Calculated properties

Task: estimate the r2SCANh result for V$_{2}$O$_{3}$F [Amm2].
Answer: theoretical band gap 0.3 eV

Task: estimate the r2SCAN result for GaAuMg [P4/nmm].
Answer: D$_{calc}$ 8.75 g/cm3, E$_{coh}$ 3.01 eV/atom and N(E$_{F}$) 0.40 per eV per atom

Q: What does diffusion Monte Carlo on cohesion (with LDA's fixed nodes) give for CCl$_{2}$F$_{2}$ [Fdd2]?
A: The atomisation energy per atom calculated with diffusion QMC is 3.46 eV/atom.

Task: estimate the HSE06 result for MgLu$_{2}$S$_{4}$ thiospinel.
Answer: theoretical band gap 2.9 eV

Q: What does HSE06 give for Ca$_{4}$P$_{2}$Te [R$\bar{3}$m]?
A: The V/N is 28 A^3/atom.

Task: estimate the r2SCAN result for Na$_{2}$SiTeO$_{6}$ [R3].
Answer: enthalpy of formation -2.0 eV/atom

Q: What does LDA give for α-Zr$_{2}$N$_{2}$S?
A: The net spin moment is 0.0 μB/atom.

Q: What does r2SCAN give for Os$_{4}$Lu$_{3}$Ge$_{2}$ [P$\bar{6}$2m]?
A: The theoretical band gap is 0.0 eV.

Task: estimate the PBEsol result for Ra2AgO4 [I4/mmm].
Answer: V/N 17 A^3/atom

Q: What does HSE06 give for RuTiTe [F$\bar{4}$3m]?
A: The theoretical E$_{g}$^dir is 1.96 eV.

Q: What does r2SCAN+U+rVV10 give for CoIBr [I4$_{1}$22]?
A: The maximum local moment m$_{max}$ is 2.56 μB, the saturation magnetisation μ_0M_s is 0.00 T and the energy by which FM order is favored over the best competing order is -33.4 meV per magnetic atom.

Q: What does HSE06 give for Ti$_{2}$La$_{3}$O$_{4}$N$_{3}$ [I$\bar{4}$m2]?
A: The enthalpy of formation is -2.6 eV/atom.

Task: estimate the r2SCAN result for Mn$_{2}$CeSi$_{2}$ [I4/mmm].
Answer: D$_{calc}$ 5.71 g/cm3, energy relative to the most stable decomposition products -76 meV per atom, E$_{coh}$ 4.56 eV/atom and N(E$_{F}$) 0.81 per eV per atom

Q: What does PBEsol give for SrBiF6 [Cmme]?
A: The enthalpy of formation is -2.8 eV/atom.

Task: estimate the r2SCAN+U result for Cr$_{2}$O$_{3}$F [Pmc2$_{1}$].
Answer: net spin moment 0.8 μB/atom

Task: estimate the r2SCAN+rVV10 result for ThOI [P4/nmm].
Answer: net spin moment 0.3 μB/atom

Q: What does r2SCAN give for Ni$_{3}$SrGe$_{2}$ [P6$_{3}$/mmc]?
A: The D$_{calc}$ is 6.80 g/cm3, the energy relative to the most stable decomposition products is 82 meV per atom, the E$_{coh}$ is 4.29 eV/atom and the N(E$_{F}$) is 0.48 per eV per atom.

Q: What does rev-vdW-DF2 give for LuOBr [P4/nmm]?
A: The D$_{calc}$ is 7.60 g/cm3 and the energy relative to the most stable decomposition products is 21 meV per atom.

Task: estimate the HSE06 result for ZnCu$_{2}$Br$_{4}$ [I$\bar{4}$2m].
Answer: net spin moment 0.0 μB/atom

Task: estimate the r2SCAN result for ZnNiMn$_{3}$B$_{4}$ [Imm2].
Answer: D$_{calc}$ 6.77 g/cm3, energy relative to the most stable decomposition products 88 meV per atom, E$_{coh}$ 4.81 eV/atom and N(E$_{F}$) 0.37 per eV per atom

Q: What does r2SCAN give for MoZnKF$_{6}$ [Pmma]?
A: The V/N is 15 A^3/atom.

Q: What does HSEsol give for PbCsBr$_{3}$ [R$\bar{3}$m]?
A: The theoretical band gap is 4.2 eV.

Task: estimate the r2SCAN+D4 result for PBrF$_{2}$ [Pnma].
Answer: enthalpy of formation -1.8 eV/atom

Task: estimate the r2SCAN+U result for Mo$_{4}$Cr$_{7}$Li$_{5}$O$_{19}$ [P1].
Answer: maximum local moment m$_{max}$ 2.42 μB, saturation magnetisation μ_0M_s 0.00 T and energy by which FM order is favored over the best competing order -154 meV per magnetic atom